First-principles data

* P at the Cu/α-Al2O3 coincidence phase boundary, (111) plane of Cu against the Al-terminated (0001) plane of α-Al2O3, most stable solute position, Γ = 1/0.72 atoms/nm², 13:4 interface supercell, twisted by 13.9°, Al2O3 lattice strained -4.2% and -4.2%: r2SCAN (remark: an idealized interface, with no sites tried inside the Al2O3) shortest P–Cu interatomic distance involving the solute 2.16 Å, net atomic charge of the P solute (Bader) -0.58 e, volume of the Voronoi polyhedron around the P solute 11.4 Å³